First-principles data

* In2PaBr6 [P21/c, no. 14]: r2SCAN+rVV10 mean electron mass 19.00 electron masses